DFT results

interstitial O near the interface of Al2O3 on Ga-terminated GaAs(001), 0.5 Å into the GaAs from interface 2, the lower cation-terminated (001) face of GaAs against Al2O3, bonded to 1 As + 1 Ga at charge 0, bonded to 1 Al + 2 Ga at charge -2
functional: r2SCAN
remark: one site in one model; its depth differs with its charge; the same calculation in HSE06 missed its lab check
defect transition level (0/-2) above EV of GaAs: 0.75 eV